| Formula | Space group | Method | Formation energy from the elements [eV per atom] |
|---|---|---|---|
| TaPd₂Te₃ (tantalum palladium telluride) | P2₁/m, No. 11 | r2SCAN+rVV10 | -0.43 |
| Sr4NiCoFe2O12 | Cm | r2SCAN+U | -2.03 |
| Zr4NiGe | P4/mcc | r2SCAN | -0.51 |
| Ca-Pd-Al compound Ca₂Pd₃Al₉ | C2/c, No. 15 | r2SCAN | -0.66 |
| Al₂VO₅ (aluminum vanadium oxide) | Cmcm, No. 63 | r2SCAN+U | -3.01 |
| Ho-Co-Ga compound Ho₈CoGa₃ | P6₃mc, No. 186 | r2SCAN | -0.47 |
| Ba-Ti-Bi compound Ba₄TiBi₄ | P-43n, No. 218 | r2SCAN+rVV10 | -1.01 |
| La₆PdGe₂ (lanthanum palladium germanide) | P-62m, No. 189 | r2SCAN | -0.66 |
| Zr₂Ir₃Si (zirconium iridium silicide) | R-3m, No. 166 | r2SCAN | -0.98 |
| Sr-Ca-Zn compound SrCa₄Zn₂ | P2₁/m, No. 11 | r2SCAN | -0.10 |
| CaAgSn2S4 | P2/m | r2SCAN | -0.83 |
| GeWO₄ | C2/c, No. 15 | r2SCAN+U | -1.72 |
| K2NpSbSe4 | P2/m | r2SCAN+rVV10 | -1.30 |
| Y-Pt-Cu-In compound YPtCuIn | F-43m, No. 216 | r2SCAN | -0.69 |
| Sc₂NBr₂ | P-3m1, No. 164 | r2SCAN+rVV10 | -1.97 |
| AgCu3Mn4O12 | Im-3 | r2SCAN+U | -1.31 |
| škáchaite (CaCo(CO₃)₂) | - | r2SCAN+U | -2.02 |
| Ba2Ir2In | Immm | r2SCAN | -0.33 |
| CsScNpSe₅ (cesium scandium neptunium selenide) | Cmcm, No. 63 | r2SCAN+rVV10 | -1.60 |
| Ac4N2Te2S | C2/m | r2SCAN+rVV10 | -1.97 |
| WMoTeSe₃ | P3m1, No. 156 | r2SCAN+rVV10 | -0.53 |
| Li₂CeSnS₄ (lithium cerium tin sulfide) | P2/m, No. 10 | r2SCAN | -1.42 |
| Sc₆Pd₅Si (scandium palladium silicide) | Cmmm, No. 65 | r2SCAN | -0.87 |
| AgZn₂Te₃ (silver zinc telluride) | Cc, No. 9 | r2SCAN+rVV10 | -0.30 |